Calculated properties

DFT-r2SCAN gives NiPdSi2 in Pmc21 a mean Ni Bader volume of 12.2 Å^3, a mean Pd Bader volume of 16.6 Å^3 and a mean Si Bader volume of 12.2 Å^3.
DFT-r2SCAN gives Ba5Si2Bi in I4/mcm a mean Ba Bader volume of 33.8 Å^3, a mean Si Bader volume of 41.5 Å^3 and a mean Bi Bader volume of 60.8 Å^3.
DFT-r2SCAN predicts that Rb4Hf5O12 in P-3m1 has a mean Rb Bader volume of 21.3 Å^3, a mean Hf Bader volume of 10.6 Å^3 and a mean O Bader volume of 14.2 Å^3.
r2SCAN+rVV10 predicts that Sb4Te3 in R-3m has a mean Sb Bader volume of 29.4 Å^3 and a mean Te Bader volume of 35.8 Å^3.
DFT-r2SCAN predicts that Sc5Mg2Rh2Pd in P4/mbm has a mean Sc Bader volume of 13.4 Å^3, a mean Mg Bader volume of 16.3 Å^3, a mean Rh Bader volume of 36.4 Å^3 and a mean Pd Bader volume of 32.9 Å^3.
r2SCAN+rVV10 predicts that C5H7N3O3 in P21/c has a mean C Bader volume of 8.0 Å^3, a mean H Bader volume of 5.8 Å^3, a mean O Bader volume of 15.4 Å^3 and a mean N Bader volume of 11.2 Å^3.
r2SCAN+rVV10 gives C3H16N2O8P2 in C2/c a mean C Bader volume of 8.1 Å^3, a mean H Bader volume of 3.4 Å^3, a mean P Bader volume of 2.9 Å^3, a mean O Bader volume of 16.4 Å^3 and a mean N Bader volume of 12.6 Å^3.
DFT-r2SCAN gives Zr2TiNiPd3As4 in Pm a mean Zr Bader volume of 13.8 Å^3, a mean Ti Bader volume of 10.9 Å^3, a mean Ni Bader volume of 13.2 Å^3, a mean Pd Bader volume of 18.1 Å^3 and a mean As Bader volume of 21.0 Å^3.